Q: What does r²SCAN on r²SCAN+rVV10 geometries give for a free-standing (001) slab of polar orthorhombic (Pca21) Hf₀.₅Zr₀.₅O₂ with 4 cation layers (polar c axis, alternating Hf/Zr planes, (1×2) surface cell, 1 O²⁻ added to the positive face and as many removed from the negative face per 53 Å²) (remark: not checked against measurements; it may have no barrier to the lower form; rough, as the bare film leaves this phase; only metastable)?
A: The ΔE per added surface charge pair vs. the bare slab (ΔE < 0 is favorable) is 2.788 eV.